First-principles data

According to r2SCAN, the recoil ejection of SiF from the surface of Si(111), with one H on each top Si atom, then modified (H replaced by F: 2.6 per nm²) (kick along the outward normal to the group SiF as a whole, which has 3 Si-Si bonds to the surface and whose Si lies 1.62 Å below the highest atom, 1.15 nm² cell at 0 K) (remark: this method missed its lab check on differences between elements' cohesive energies) has a neutral SiF removal energy at frozen geometry of 6.27 eV.